tetragonal (P42/nmc) HfO2 co-doped with Al on 3.12% and Y on 3.12% of the cation sites, with compensating vacancies on 1.56% of the O sites, fully relaxed, single Hf30AlYO63 SQS; r²SCAN+rVV10 (remark: the tetragonal cell is distorted, and is tetragonal only on average); effective coordination number (ECN) of O: 3.2; mean bond length at O sites: 2.117 Å
wurtzite AlN (space group P63mc), C on N's site, charge +5, C relaxed off the site, like an interstitial beside a vacancy, no free-carrier scattering, 1e20 defects/cm³, 300 K, relaxation-time approximation; r²SCAN + T-matrix and Boltzmann transport (remark: this method missed its lab check on dopants that give free carriers; the defect's scattering is probably a little low); frequency below which phonons contribute 50% of κ_L: 2.4 THz; mean free path below which phonons carry 50% of the heat: 680 nm
*SiBr3 → *SiBr2 + *Br on Mo5Si3(110) (Si-terminated); RPBE//rev-vdW-DF2 (remark: not checked against measurements); ΔE_r (each adsorbed species calculated separately): -1.40 eV
the reaction Ni(Me-amd)2* → Ni(Me-amd)* + Me-amd* on Al/Ni-terminated NiAl(110) precovered with 2.4 Me-amd per nm², 1.64 nm² cell, Me-amd: N,N'-dimethylacetamidinate; optB88-vdW//rev-vdW-DF2 (remark: the same calculation in rev-vdW-DF2 missed its lab check on clean surfaces' barriers; an adsorbed state may be short-lived; the barrier may be far too high, as the path may not begin at the reactant's lowest pose; the saddle has no imaginary mode on a rigid slab); activation energy (E_a) relative to the adsorbed reactant state: 0.55 eV
Hf monomer on Pt(111); transition-state theory on RPBE with r²SCAN+rVV10's prefactor (remark: the same calculation in r2SCAN+rVV10 missed its lab check on barriers); single-path hopping rate in the most favorable direction at 25 °C: 2.4e+09 s⁻¹; single-path hopping rate in the most favorable direction at 100 °C: 9.5e+09 s⁻¹; single-path hopping rate in the most favorable direction at 250 °C: 4.6e+10 s⁻¹; single-path hopping rate in the most favorable direction at 400 °C: 1.1e+11 s⁻¹
gas-phase ligand exchange between Pt(CH2CHCH2)2 and Si2H6 to form PtH(CH2CHCH2) and CH2CHCH2SiH2SiH3; r²SCAN-D4//ωB97X-D3(BJ) (remark: not checked against measurements); enthalpy of reaction at 298 K: 111.3 kJ/mol
bare NiSi (010) substrate (Pnma axes, b < a, c), I atom (bonded to Hf, and to Ni of the surface; one of 2 alike) of intact adsorbed HfI4, adsorbate coverage of 0.89 per nm²; PBEsol ΔSCF on r²SCAN+rVV10 geometries (remark: not checked against measurements; the thin slab distorts; the surface is metastable, as it has a lower form; partly dissociated, with a bond stretched by over 18%; at best metastable, as a reacted form is lower); ΔBE(I 3d5/2) vs. I bonded to Hf in HfI4(g) (adsorbate-free surface work function Φ added): -2.20 eV
SiHMe3 adsorbed on bare Cu2O(111), coverage 0.81 per nm², reacted: split into SiC3H9 (on O) and OH (with O from the surface, unbound), 1 Si-H bond opened; RPBE-D3//r²SCAN+rVV10 (remark: not checked against measurements; other products may be lower); reactive adsorption energy relative to the gas-phase molecule (negative = exothermic): -2.66 eV
Ti in place of an interfacial Al atom in the Al3Sc(111)/Ru(0001) coincidence cell, A = 0.87 nm² per solute, coincidence lattice of 3:13 surface meshes, azimuthal rotation 16.1°, Ru strained by 2.7% and 2.7%; RPBE (remark: the same calculation in r2SCAN missed its lab check; an idealized interface, with no sites tried inside the Ru; the conductor would break within itself first); free-surface minus interface segregation energy per solute atom (Rice-Wang, negative = embrittling), with the solute on the Al3Sc fracture surface: 0.53 eV
ordered Hf0.5Zr0.5O2 (space group Pc), Ta-for-Hf substitution next to a N-for-O substitution, polar orthorhombic phase, Hf and Zr in alternate (001) planes, charge +1, spin 1/2, on the O site with 2 Hf and 1 Zr at a mean 2.11 Å, about C1 symmetry, nucleus: O with 1 Ta at 2.07 Å, 1 Hf at 2.08 Å and 1 Zr at 2.20 Å, 2.64 Å from the atom with the most spin; DFT-HSE06 (remark: this charge is never the stable one); isotropic part of the ¹⁷O hyperfine tensor: -8.04 MHz; anisotropic ¹⁷O hyperfine coupling constant b (A∥ = a + 2b): -6.39 MHz; oxygen-17 quadrupole coupling constant (QCC): 1.92 MHz; quadrupole asymmetry parameter: 0.89; local spin population from Voronoi analysis: 0.035 electrons; spin-up minus spin-down s occupation in the atom's PAW sphere: 0.001 electrons
a-SiBCN (8 at.% H, Si28B24N54C8H10 supercell), reaction B-C + CH3OH → B-OCH3 + H-C of one molecule with one B-C bond, at one representative 1.55 Å B–C bond, attacked B coordinated by 2 N and 1 C, leaving C by 2 B and 2 Si at 99°, 111° and 118° to that bond; PBE0-D3(BJ) on r²SCAN+rVV10 geometries (remark: the glass is a bond-switching model; this glass's gap and easiest reactions may be those of defects); calculated electronic gap of the cell at k = 0 before the gas molecule enters: 4.09 eV; calculated band gap E_g of the simulation cell (Γ point, pre-reactive complex): 4.11 eV; calculated band gap E_g at Γ for the transition structure: 4.15 eV; calculated E_g(Γ) of the product cell: 4.25 eV
surface step TiBr4* + SiH3* → TiBr3* + SiH3Br* at the (131) surface of C54-phase TiSi2 with mixed Si/Ti termination (axes a < b < c); harmonic transition-state theory on RPBE//rev-vdW-DF2 (remark: a lower path, on which other bonds change too, may exist); log10 of the forward reaction rate per site in s⁻¹ at unit coverages and 200 °C: 2.5; log10 of the forward reaction rate per site in s⁻¹ at unit coverages and 300 °C: 4.3; log10 of the forward reaction rate per site in s⁻¹ at unit coverages and 400 °C: 5.6; log10 of the reverse rate constant in s⁻¹ at 300 °C, per site at unit coverages: 2.8